Q: What does DFT-PBE give for a (11-20) slab of LuTe (lutetium monotelluride) [P63/mmc, No. 194] (film 10.0 angstroms in thickness)?
A: The near-Fermi-level density of states (DOS, window half-width ≈ 0.2 eV) is 0.630 states/eV per atom.

Task: estimate the PET-OMat-S (machine-learned potential) result for HgMg3Cd4S4Se4 [P3m1, No. 156].
Answer: Hill shear modulus 16.15 GPa, Young's modulus (Voigt–Reuss–Hill average) 43.62 GPa, C11 71.30 GPa, C12 40.17 GPa, C13 34.18 GPa and C33 78.25 GPa

Task: estimate the DFT (LDA) result for the TaTiGe2Si2 (100) surface [C2, No. 5] (film 10.6 angstroms in thickness).
Answer: near-Fermi-level density of states (DOS, window half-width ≈ 0.2 eV) 0.505 states/eV per atom

Task: estimate the DFT-PBE result for the point defect C_i× in NiAl (nickel monoaluminide) [R-3m, No. 166] (periodic cell with 32 atoms).
Answer: maximum displacement of a host atom from its unrelaxed position 0.106 angstrom

Task: estimate the revPBE result for Ti2GeO6 [C222, No. 21].
Answer: formation energy from the elements -2.42 eV/atom

Q: What does DFT-PBE give for the D022 Ni3V (100) surface [I4/mmm, No. 139] (film 5.3 angstroms in thickness)?
A: The work function Φ is 4.64 eV.

As measured, bulk Al2O3 (hR10, R-3c) has a band gap of 8.7 eV (ceramic, >99% purity).
Q: What does DFT-PBE give for the theta-alumina (110) surface [C2/m, No. 12] (film 11.4 angstroms in thickness)?
A: The calculated minimum direct energy gap is 3.320 eV.

Q: What does DFT-PBEsol give for the point defect Si_In in chalcopyrite copper indium sulfide (x_Si = 12.5%)?
A: The a-axis length is 5.461 angstrom, the lattice parameter c is 11.02 angstrom, the doped-site bond distance d_avg, averaged over the 4 nearest neighbours is 2.209 angstrom and the volumetric strain based on volume per atom is -1.308 %.

Q: What does DFT-HSE06 give for an isolated sheet of In2SbCl [P-6m2, No. 187] (thickness 1 layer)?
A: The calculated minimum direct energy gap is 1.715 eV.

Q: What does WC give for the 2H-silicon carbide (10-10) surface [P63mc, No. 186] (d_slab = 10.7 Å, hydrogen termination)?
A: The E_vac − E_VBM is 4.91 eV.

Q: What does PBE+D3 give for Ag2BaS2 [P-3m1, No. 164]?
A: The formation energy from the elements is -1.04 eV/atom.

Task: estimate the HSE06@PBE result for the tetragonal silicon disulfide (110) surface (film 14.0 angstroms in thickness).
Answer: calculated bandgap energy 3.60 eV

Task: estimate the PET-OMat-S (machine-learned potential) result for Ti6AlTlN2 [Fm-3m].
Answer: formation energy from the elements -0.88 eV/atom

Task: estimate the PET-OMat-S+D3(BJ) (machine-learned potential) result for 2H-WSSe.
Answer: atomic volume 18.7 Å³/atom

Task: estimate the HSE03 result for an isolated sheet of TlH.
Answer: electron affinity (EA) 3.94 eV

Task: estimate the DFT-PBEsol result for a (010) slab of Sr2CuO3 (distrontium cuprate) [Immm, No. 71] (film 7.8 angstroms in thickness).
Answer: ⟨dNN⟩ 2.081 angstrom, vertical distance between the film's topmost and bottommost nuclei 6.240 angstrom and minimum atomic pair distance r_min 1.872 angstrom

Task: estimate the DFT-PBEsol result for the Ca8SrBa (110) surface [P4/m, No. 83] (film 18.6 angstroms in thickness).
Answer: work function Φ 2.76 eV

Q: What does HSE06@PBE give for Ge3SiO8 [P2, No. 3]?
A: The calculated width of the largest electronic gap close to EF is 3.918 eV and the calculated HOMO-LUMO gap is 3.918 eV.

Q: What does PET-OMAD-S (machine-learned potential) give for V5TaN6 [P-62m, No. 189]?
A: The bulk modulus B is 313 GPa.

Q: What does r2SCAN+D3(BJ) give for the point defect N_O (site 3 of 3) in Sn3GeO8 [Immm, No. 71] (1 in every 16 substituted) (remark: doubtful: it includes the strain energy of another functional's geometry)?
A: The ΔE_sub is 4.42 eV.

Task: estimate the DFT-PBEsol result for the Na2BaS2 (11-20) surface [P-3m1, No. 164] (film 11.4 angstroms in thickness).
Answer: surface formation energy 0.55 J/m²

Q: What does DFT (LDA) give for the SnSi2CGe2 (010) surface [Imm2, No. 44] (film 3.8 angstroms in thickness)?
A: The surface formation energy is 0.95 J/m².

Task: estimate the DFT-PBE result for Re3S4Cl [P-1, No. 2].
Answer: calculated bandgap energy 1.24 eV

Q: What does DFT-PBEsol give for the point defect Pd_Ni in Zn2CuNi [Pmmm, No. 47] (-2.4% (010) epitaxial strain ({001} in tetragonal indexing), dopant fraction 1/8)?
A: The near-Fermi-level density of states (DOS, window half-width ≈ 0.4 eV) is 0.376 states/eV per atom.